Calculated properties

According to r2SCAN+rVV10//rev-vdW-DF2, the surface reaction N2H4* → NH2NH* + H* over Ru(0001) in the presence of 1.9 adsorbed acac groups per nm² (1.59 nm² cell, acac: acetylacetonate) (remark: the same calculation in rev-vdW-DF2 missed its lab check on clean surfaces' barriers; the barrier may be far too high, as the path may not begin at the reactant's lowest pose; the clean surface's cell may differ in width) has an energy of the transition state less that on the clean surface, both relative to the gas of 0.06 eV.

At the r2SCAN-D4//ωB97X-D3(BJ) level, the gas-phase ion-pair formation e⁻ + WO2(OH)(OtBu) → WO(OH)(OtBu)⁺ + O⁻ + e⁻ (remark: not checked against measurements) shows a thermochemical threshold energy at 0 K of 12.86 eV.

At the LAK on r2SCAN geometries level, a Ga atom (bonded to 4 O; 3.87 Å from the defect) at an O vacancy (charge 0; the missing O was bonded to 2 Ga and 1 Zn; nearest metals Zn at 1.6 Å, Ga at 1.6 Å, Ga at 2.7 Å, Zn at 3.7 Å and Ga at 3.7 Å) in amorphous Ga-Zn mixed oxide with a molar Ga-to-Zn ratio of 1:1 (remark: such values missed their lab check; a learned potential made the glass) shows a quadrupole coupling C_Q of ⁷¹Ga of -15.7 MHz.

According to r2SCAN, P at the Mo/β-Si3N4 coincidence phase boundary, (110) plane of Mo against (0001) plane of β-Si3N4 (one solute per 1.05 nm² of interface, lattice-matched at 15:2 surface cells with a 19.5° twist, mismatch strain of 3.6% and 1.5% taken up by Si3N4) (remark: not checked against measurements; an idealized interface, with no sites tried inside the Si3N4) has a segregation energy from a substitutional site in bulk Mo (negative if bound) (most stable site) of -1.64 eV.

According to DD-r2SCAN, a Ga_i center in wurtzite gallium nitride (P63mc) (spin magnetic moments of 0 and 1 μB in charge states +3 and +2, respectively) (remark: such barriers missed their lab check, and real ones can be far lower) has a classical capture barrier from the configuration-coordinate curves (hole capture at charge +2) of 0.81 eV.

At the r2SCAN level, Ru_Ta in a-Cu50Ta50 (mean value over the sites sampled) (remark: not checked against measurements; a learned potential made the glass; only 2 sites gave a value) shows a substitution energy (against bulk Ru and bulk Ta) of -0.53 eV.

At the TASK level, a Si dangling bond with back-bonds to two Si and one Ge near the interface between SiO2 and Si0.5Ge0.5(001) pseudomorphic to Si (in the Si0.5Ge0.5, 0.8 Å away from interface 2) (remark: one site in one model; the same calculation in HSE06 failed its lab check on Si and SiC) shows a transition level above valence band of Si0.5Ge0.5 (0/-1) of 0.32 eV.

According to r2SCAN-D4//ωB97X-D3(BJ), the gas-phase ion-pair formation e⁻ + W(CO)5(OH2) → W(CO)4(OH2)⁻ + CO⁺ + e⁻ (remark: not checked against measurements) has a thermochemical threshold energy at 0 K of 14.19 eV.

According to rev-vdW-DF2//r2SCAN+rVV10, the reaction Hf* + 4 F* + 3 Sn(acac)2(g) → Hf vacancy + HfF(acac)3(g) + 3 SnF(acac)(g) at a top Hf atom (originally bonded to 5 F and 1 O) on amorphous HfO2 with 6.7 F per nm² (1.19 nm² cell) (remark: r2SCAN+rVV10 missed its lab check on which materials etch; one patch of a glass that a learned potential made; the surface is metastable, as it has a lower form) has an overall reaction energy per atom removed of 2.63 eV.

According to DD-PBE0, an interstitial O2 molecule in a-InZnO with In:Zn = 1:5 (referenced to O2 gas with the Fermi level at the bottom of the conduction band, in the configuration beside a void that for defect charge 0 is triplet O2, one oxygen atom bonded to no metal and the other to zinc at 2.27 Å) (remark: a learned potential made the glass; not checked against measurements, and a related check on crystals missed; without dispersion; one site in one model) has a formation energy (charge 0) of 1.76 eV, a formation energy (charge -1) of 0.52 eV and a formation energy (charge -2) of -0.77 eV.

According to PBE0-D3(BJ)/SMD//B3LYP-D4, water-induced Ga–N bond scission in aqueous GaCl2(H2O)-NH2 (a molecular model of GaN) (model with 3 extra explicit waters, bond hydrolysis in pure water) (remark: this method missed its lab check; the metal has fewer neighbors than in many solids, so may react far more easily than its film; the metal may hold too few waters; ωB97M-V's barriers on metals are below measured ones) has a Gibbs energy barrier at 25 °C (largest rise from the reactants or any minimum reached first) of 50.3 kJ/mol and a log10 of the Eyring rate per bond in s⁻¹ (25 °C, in pure water) of 4.0.

At the TASK on r2SCAN geometries level, Ga-doped ZnO (P63mc, 1.39% of Zn sites substituted, 5.9×10²⁰ cm⁻³) (neutral dopants arranged periodically, fixed undoped r2SCAN cell, without spin-orbit interaction) (remark: the same calculation in HSE06 missed its lab check) shows a calculated change in the band gap (undoped host with as many electrons in jellium) of -0.029 eV, a rise of the absorption edge (undoped host with as many electrons in jellium) of 0.857 eV, an optical effective mass (undoped host with as many electrons in jellium) of 0.397 m_e and a unscreened plasma energy (undoped host with as many electrons in jellium) of 1.43 eV.

At the B2GP-PLYP-D3(BJ)//ωB97X-D3(BJ) level, gaseous c-C4F8O (name: octafluorotetrahydrofuran) (remark: not checked against measurements) shows an adiabatic electron affinity (the anion is much stretched) of 0.14 eV and an anion vertical detachment energy (the anion is much stretched) of 3.06 eV.

At the transition-state theory on rev-vdW-DF2//r2SCAN+rVV10 level, (ethylcyclopentadienyl)(pyrrolyl)ruthenium adsorbed on a full inhibitor layer of bis(dimethylamino)dimethylsilane (bound by SiMe2(NMe2)2 + H* → SiC4H12N* + C2H7N; 2.1 per nm²), less one molecule per cell, on amorphous SiO2 with 4.1 OH per 100 Å² of surface (supercell area 1.45 nm², p_gas = 10 Pa) (remark: not checked against measurements; one patch of a glass that a learned potential made; the reference layer relaxed to a lower form; the slab has a lower form; with estimated vibrations) shows a log10 of the equilibrium fractional coverage by the intact molecule, ignoring reactions (250 °C) of -5.1.

At the PBEsol level, La substituting for Zr in a TiN(001)/monoclinic ZrO2(010)/TiN(001) stack carrying 5.5 extra O atoms per nm² (2.8 Å from the outermost electrode plane at interface 1, site bonded to 7 O, 9.2×10¹³ cm⁻²) (remark: one site in one model; includes a wider rearrangement of the stack; not checked against measurements) shows a formation energy at the electrode's Fermi level (against double hcp La and hcp Zr) of 0.53 eV.

At the PBEsol on HSE06 geometries level, the Vac_Si–F_C pair in 4H-silicon carbide (4H polytype, charge +2, spin 3/2, on the hexagonal site of Si and the quasi-cubic site of C, about Cs symmetry, nucleus: Si with 4 C at 1.85 to 1.90 Å, 1.85 Å from the atom with the most spin, mean of 2 alike, the higher in isotropic coupling's size of 2 such) (remark: a state with opposed spins is lower; not HSE06's ground state; the isotropic part lacks core polarization) shows an isotropic ²⁹Si hyperfine coupling a of 8.55 MHz and an axial ²⁹Si hyperfine coupling b (A∥ = a + 2b) of -0.12 MHz.

At the ωB97M-V//ωB97X-D3(BJ) level, the reactant complex of the gas-phase abstraction Rh(Me-amd)(CO)2 + OH → Rh(CH3NC(CH3)NCH2)(CO)2 + H2O (doublet; Me-amd: N,N'-dimethylacetamidinate) (remark: not checked against measurements) shows an enthalpy at 298 K relative to the separated reactants of -112.7 kJ/mol.

According to r2SCAN+rVV10, a pseudomorphic Au overlayer on Mo(110) (1-ML overlayer) has a work function of 4.89 eV, a shortest distance from the first layer to substrate Mo of 2.87 Å, a Bader charge per atom of the first layer of -0.29 e, a magnitude of the top layer's Hirshfeld spin moment per atom of 0.00 μB and a top layer's d-band centre relative to the Fermi level of -4.26 eV.

According to CCSD(T)//ωB97X-D3(BJ), the dissociation of an isolated ScFCl2 molecule into ScCl2 and F⁻ upon capture of a free electron (remark: not checked against measurements) has a thermochemical threshold energy at 0 K of 3.73 eV.

At the r2SCAN on r2SCAN+rVV10 geometries level, a freestanding ZrO2 membrane with (101) faces and 6 cation layers, derived from the tetragonal P42/nmc polymorph (indexed on a 3.6 × 3.6 × 5.2 Å cell, bare, doped with 1 Al for Zr and 1 interstitial H per 45 Å² cell, dopants in the second cation layer) (remark: the same calculation in r2SCAN+rVV10 missed its lab check; the doped film is only metastable with the dopants in the middle) shows a segregation energy from the film's middle (negative if favorable) of -0.549 eV per Al.

According to r2SCAN, substitutional N on the O site in amorphous In-Ga-O (In:Ga = 1:1) (site: O, original bonds: O–Ga 1.84 Å, O–Ga 1.85 Å, O–In 2.18 Å) (remark: a learned potential made the glass; not checked against measurements, and a related check on crystals missed; one site in one model) has a transition level above valence band (+1/-1) of 0.41 eV.

At the RPBE on r2SCAN geometries level, Mn impurity in cubic ruthenium aluminide (Pm-3m) (rich limits from the elemental reference phases or the onset of spontaneous vacancy formation, neglecting secondary compound phases) (remark: the same calculation in r2SCAN missed its lab check; this route is in doubt) shows an equilibrium activation energy of diffusion by Ru vacancies, from its most stable site (Ru-rich) of 4.29 eV, an equilibrium activation energy of diffusion by Al vacancies, from its most stable site (Ru-rich) of 6.03 eV, an equilibrium activation energy of diffusion by Ru vacancies, from its most stable site (Al-rich) of 2.41 eV and an equilibrium activation energy of diffusion by Al vacancies, from its most stable site (Al-rich) of 9.23 eV.

At the r2SCAN level, F-decorated O vacancy near the interface of amorphous SiO2 on amorphous InGaZnO4 (distance from interface 1 into the amorphous InGaZnO4: 6.4 Å) (remark: one site in one model; a nearby site is lower; a lower state of another sort isn't counted; a lower structure may be missing; not checked against measurements) shows a binding energy (positive if bound) relative to interstitial F 5.1 Å into the amorphous InGaZnO4 (Fermi level at the VBM of amorphous InGaZnO4) of 1.05 eV, a binding energy (positive if bound) relative to interstitial F 5.1 Å into the amorphous InGaZnO4 (Fermi level at mid-gap of amorphous InGaZnO4) of 2.08 eV and a binding energy (positive if bound) relative to interstitial F 5.1 Å into the amorphous InGaZnO4 (Fermi level at the CBM of amorphous InGaZnO4) of 2.08 eV.

According to harmonic transition-state theory on optB88-vdW//rev-vdW-DF2, the reaction CH2NH* → CH2* + NH* on Si-terminated NiSi2(111) (remark: the same calculation in rev-vdW-DF2 missed its lab check on barriers) has a log10 of the forward rate constant in s⁻¹ (200 °C) of -2.3, a log10 of the forward rate constant in s⁻¹ (300 °C) of 0.4, a log10 of the forward rate constant in s⁻¹ (400 °C) of 2.3, a log10 of the backward rate constant in s⁻¹ (300 °C, per site at unit coverages) of 3.8 and a log10 of the reaction probability per collision from the gas (300 °C) of -4.9.